Simulation summary

We ran HSE06+D3(BJ) on MgBi2F12 in P-1 (remark: doubtful) and found that its harmonic mean of the directional hole effective masses is 4.004 m_e.

When BeNaAgSiSe4 in I-4 is calculated with SCAN+rVV10, the harmonic mean of the directional hole effective masses is 1.206 m_e.

When MgCdZn3Te5 in R3m is calculated with GGA-PBEsol, the harmonic mean of the directional hole effective masses is 0.238 m_e, the Voigt–Reuss–Hill shear modulus is 17.68 GPa, the Hill Young's modulus EH is 46.85 GPa, the single-crystal elastic constant C11 is 71.85 GPa and the single-crystal elastic constant C12 is 31.06 GPa.

We ran GGA-PBEsol on K3Sc2AlSb3H3 in R3 (remark: doubtful) and found that its harmonic mean of the directional hole effective masses is 4.652 m_e.